DFT results

1. BaHAt [P4/nmm]: SCAN+rVV10 volume per atom 30.0 Å^3/atom
2. Sc2VPd3 [No. 10]: optB86b-vdW electronic density of states near the Fermi level (within about 0.4 eV) 0.897 states/eV per atom, electron spin polarization in an energy window around EF 28.87 %, maximum local spin moment 2.194 μB
3. LiYS2 [P3m1]: PBEsol formation enthalpy -1.89 eV per atom
4. PbSi2 [P2/m]: PBEsol electronic density of states near the Fermi level (within about 0.4 eV) 0.204 states/eV per atom
5. WCo2 [No. 227], lattice parameters set to TaCo2 values: r2SCAN net magnetization 1.40 μB/atom
6. KAgSe [No. 63]: PBEsol (remark: without LO-TO splitting) highest optical phonon frequency at Γ 251 cm^-1
7. Sb2S2Se [No. 160]: v2-sregTM conduction-band effective mass 0.27 mₑ
8. Cu3TaS2Te2 [Cmm2], at 2 GPa: HSE06 calculated min. direct gap 2.352 eV
9. Pd3Ge [No. 140]: PBEsol (remark: doubtful) phonon-limited in-plane resistivity ρab at 300 K 24.01 μΩ-cm, phonon-limited resistivity along the c axis at 300 K 33.76 μΩ-cm, λep 0.115, 300 K electron mean free path 22.55 nm
10. MgHgTe2 [No. 122], under an applied pressure of 2 GPa: EV93 mean high-frequency relative permittivity 7.592, zero-frequency electronic refractive index (directional average) 2.755
11. In2GaBSb4 [No. 25]: HSE06 volume per atom 28.7 Å^3/atom
12. Y2Mn2CoCuGe4 [C222]: PBEsol (remark: without LO-TO splitting) highest optical phonon frequency at Γ 289 cm^-1
13. B7N5Sb2 [No. 119]: HSE06 calculated energy band gap 0.00 eV
14. CaRuZn2 [No. 123]: SOGGA11 B0 72 GPa
15. Mg2LuNbO6 [No. 146]: PBEsol formation enthalpy -2.98 eV per atom
16. BaLaN [No. 129]: r2SCAN (remark: doubtful: differences from other cells or methods may come from unequal k-meshes, smearings or other settings; without LO-TO splitting) highest optical phonon frequency at Γ 369 cm^-1
17. Pd5InGe [No. 123]: PBEsol (remark: without LO-TO splitting) highest optical phonon frequency at Γ 249 cm^-1
18. RaS2 [No. 15], under biaxial strain of +0.8% in the (001) plane: r²SCAN+rVV10 calculated min. direct gap 2.114 eV
19. LaYRhNi [No. 38]: PBEsol (remark: without LO-TO splitting) highest optical phonon frequency at Γ 159 cm^-1
20. W2SnS3Se3 [No. 8], under biaxial strain of -1.6% in the (001) plane: r²SCAN+D3(BJ) lowest q = 0 optical phonon frequency ν_opt (minus sign if imaginary) 54.04 cm^-1
21. SrCuGe [No. 187]: HSE06 calculated energy band gap 0.00 eV
22. MgTiCuZn [No. 216]: rev-vdW-DF2 volume per atom 15.5 Å^3/atom
23. YScAu4 [C2/m]: PET-OMat-S (machine-learned potential) (remark: without LO-TO splitting) highest optical phonon frequency at Γ 219 cm^-1
24. SrZrCu2Zn2 [No. 164]: PET-OMAD-S (machine-learned potential) lowest q = 0 optical phonon frequency ν_opt (minus sign if imaginary) 65.66 cm^-1
25. cadmium germanium diphosphide chalcopyrite, under biaxial strain of -1% in the (110) plane: HISS lowest q = 0 optical phonon frequency ν_opt (minus sign if imaginary) 71.67 cm^-1
26. Mg2TeS [No. 8]: HSE06 formation enthalpy -1.26 eV per atom
27. HfVPt2 [Imma]: r2SCAN volume per atom 16.4 Å^3/atom
28. LaSn2 [P-3m1], on the lattice of SrSn2: vdW-DF2 lowest q = 0 optical phonon frequency ν_opt (minus sign if imaginary) 87.46 cm^-1
29. Mg4Al [I4/m]: HSE06 lowest q = 0 optical phonon frequency ν_opt (minus sign if imaginary) 150.9 cm^-1
30. ScMo5 [No. 12], under biaxial strain of -1.5% in the (001) plane: r2SCAN (remark: without LO-TO splitting) highest optical phonon frequency at Γ 303 cm^-1
31. Sr6HfO8 [Fm-3m]: r2SCAN calculated energy band gap 4.14 eV
32. Sr2VWO6 [No. 225]: PBEsol (remark: not the ground state) net magnetization 0.08 μB/atom